Computed values

Q: What does PET-OMAD-S (machine-learned potential) give for ordered Zr0.5Ti0.5C (space group P-6m2, #187)?
A: The bulk modulus is 219 GPa.

Q: What does SevenNet-0+D3(BJ) (machine-learned potential) give for HfZr3S8 (space group P-43m)?
A: The bulk modulus is 125 GPa.

Task: estimate the GFN1-xTB (tight binding) result for Ga6P5As (space group C222).
Answer: bulk modulus 67 GPa

Q: What does GFN1-xTB (tight binding) give for MoWS2Se2 (space group P-6m2, #187) (remark: doubtful: it relaxed to a cell whose proportions differ from the given one's by over 8%)?
A: The bulk modulus is 55 GPa.

Q: What does r2SCAN give for Al2AsBi (space group P-4m2, #115) (on the lattice of Al2AsSb)?
A: The bulk modulus is 69 GPa.

Task: estimate the PBE result for Sc2YN3 (space group Cmcm, #63).
Answer: bulk modulus 148 GPa

Q: What does PBEsol give for MgBaAg2P2O8 (space group P-3m1, #164)?
A: The bulk modulus is 100 GPa.

Task: estimate the PET-OMAD-S (machine-learned potential) result for Ga2In4P5As (space group Pm, #6).
Answer: bulk modulus 66 GPa